DFT results

compound  symmetry  case  method  result
Ti6TaRu7 intermetallic  R-3  (40-41) surface  r²SCAN  surface energy 3.06 J/m²
Mo7Al6B28  P6/m  -  r²SCAN  magnetic moment 0.00 μB per atom
InRh(BO3)2  R-3  -  r²SCAN  formation energy -2.01 eV per atom
Mg3Ni2  P42/mnm  (310) surface, no spin  r²SCAN  surface energy 1.21 J/m²